r²SCAN gives the (011) surface of marcasite-type MnSb$_{2}$ a ΔE_H* (r2SCAN) of 0.40 eV, a ΔE_N* (r2SCAN) of 0.23 eV and a r2SCAN adsorption energy of H relative to that of N of 0.17 eV. r²SCAN predicts that the (0001) surface of FeCo$_{3}$Ni$_{3}$ (R3m) (slab: large) has a ΔE_H* (r2SCAN) of -0.50 eV, a CO adsorption energy (r2SCAN) of -1.655 eV and an atomic hydrogen adsorption energy minus CO adsorption energy from the r²SCAN meta-GGA of 1.15 eV. r²SCAN gives the (103) surface of Zr$_{4}$RuPd (P4/mmm) (slab: large) a ΔE_H* (r2SCAN) of -1.196 eV. r²SCAN predicts that the (110) surface of Mn (I$\bar{4}$3m) has a ΔE_H* (r2SCAN) of -0.79 eV, a ΔE_Cl* (r2SCAN) of -1.94 eV and a r2SCAN adsorption energy of H relative to that of Cl of 1.15 eV. r²SCAN predicts that the (001) surface of Co6Zn2CN (P4/mmm) has a ΔE_H* (r2SCAN) of -0.60 eV, a ΔE_S* (r2SCAN) of -2.425 eV and a r2SCAN adsorption energy of H relative to that of S of 1.82 eV. r²SCAN gives the (151) surface of FeCoNi3 (Cmcm) a ΔE_H* (r2SCAN) of -0.624 eV. r²SCAN predicts that the (10-11) surface of AlB2-type CrB2 (P6/mmm) has a ΔE_H* (r2SCAN) of -0.575 eV. r²SCAN gives the (10-11) surface of Ti6Sn5 (P63/mmc) a ΔE_H* (r2SCAN) of -0.95 eV. r²SCAN predicts that the (0001) surface of pyrophanite (MnTiO3) (R-3) has a ΔE_H* (r2SCAN) of 1.06 eV, a CH$_{3}$ adsorption energy (r2SCAN) of 0.94 eV and an atomic hydrogen adsorption energy minus CH$_{3}$ adsorption energy from the r²SCAN meta-GGA of 0.11 eV. r²SCAN gives HfRuSi (Ima2) a ΔE_H* (r2SCAN) of -1.116 eV. r²SCAN gives the (111) surface of Li$_{2}$AgSn (F$\bar{4}$3m) a ΔE_H* (r2SCAN) of -0.08 eV, a ΔE_Cl* (r2SCAN) of -2.13 eV and a r2SCAN adsorption energy of H relative to that of Cl of 2.05 eV. r²SCAN predicts that the (130) surface of YPdAg (Cmcm) has a ΔE_H* (r2SCAN) of -0.494 eV, a CO adsorption energy (r2SCAN) of -1.27 eV and an atomic hydrogen adsorption energy minus CO adsorption energy from the r²SCAN meta-GGA of 0.78 eV. r²SCAN gives the (101) surface of HfPt4Zn3 (I4/mmm) (slab: large) a ΔE_H* (r2SCAN) of -0.28 eV, an OOH adsorption energy (r2SCAN) of 1.574 eV and an atomic hydrogen adsorption energy minus OOH adsorption energy from the r²SCAN meta-GGA of -1.85 eV. r²SCAN predicts that V$_{2}$WCr (Immm) has a ΔE_H* (r2SCAN) of -1.18 eV, a ΔE_S* (r2SCAN) of -3.71 eV and a r2SCAN adsorption energy of H relative to that of S of 2.53 eV. r²SCAN gives the (410) surface of MgCuAs (Pnma) a ΔE_H* (r2SCAN) of -0.22 eV, a ΔE_Cl* (r2SCAN) of -1.41 eV and a r2SCAN adsorption energy of H relative to that of Cl of 1.20 eV. r²SCAN predicts that the (110) surface of MnFeP$_{2}$ (Pmc2$_{1}$) has a ΔE_H* (r2SCAN) of 0.70 eV, a ΔE_O* (r2SCAN) of 0.55 eV and a r2SCAN adsorption energy of H relative to that of O of 0.15 eV.